Calculated properties

gas-phase dissociation Mo(NCMe)2 → Mo(NCMe) + MeCN, NCMe: acetonitrile by CCSD(T)//ωB97X-D3(BJ) (remark: not checked against measurements) → bond dissociation energy (BDE) at 0 K 0.45 eV